First-principles data

Task: estimate the GGA-PBEsol result for scandium cadmium tin oxide (Sc$_{2}$Cd$_{3}$SnO$_{8}$) (Cm).
Answer: hole mass (harmonic mean over directions) 3.687 m_e

Q: What does RPBE give for AgPdCuBi (P3m1) (remark: doubtful: it includes the strain energy of another functional's geometry)?
A: The energy of formation is 0.22 eV per atom.

Q: What does r²SCAN give for a sheet of SnO (+3% uniaxial strain along a shortest lattice vector)?
A: The hole mass (harmonic mean over directions) is 2.914 m_e, the energy relative to the unstrained cell is -0.015 meV/atom and the uniaxial stress, positive in tension is 0.059 N/m.

Task: estimate the r²SCAN result for yttrium aluminum oxide (YAlO$_{3}$) (Imma) (remark: without LO-TO splitting).
Answer: top optical phonon 777 cm⁻¹

Task: estimate the r²SCAN+D4 result for In$_{2}$SeS (P$\bar{6}$m2) (P = 1 GPa).
Answer: computed smallest direct gap 0.848 eV

Q: What does LDA (VWN) give for Mg3Bi (Pm-3m)?
A: The density of states within about 0.2 eV of the Fermi level is 0.379 states/eV per atom.

Q: What does PBE+D3(BJ) give for indium sulfide (In$_{2}$S$_{3}$) (R$\bar{3}$m) ((0001) plane strained biaxially by +1.5%, remaining dimensions unchanged)?
A: The mean distance to the nearest neighbour is 2.600 Å, the shortest distance from In to its first shell of neighbours is 2.538 Å and the longest distance from In to its first shell of neighbours is 2.850 Å.

Task: estimate the MEAM (force field) result for titanium nitride (TiN) (remark: without LO-TO splitting).
Answer: top optical phonon 545 cm⁻¹